Computed values

Task: estimate the SevenNet-0 (machine-learned potential) result for ordered Hf0.5Zr0.5O2 (space group #14).
Answer: energy relative to the Pc phase 10.64 meV atom⁻¹

Task: estimate the MACE-MPA-0 (machine-learned potential) result for M'-LuTaO4 (space group P2/c) (remark: doubtful: it relaxed to a cell whose proportions differ from the given one's by over 8%).
Answer: energy relative to the Pc phase -22.26 meV atom⁻¹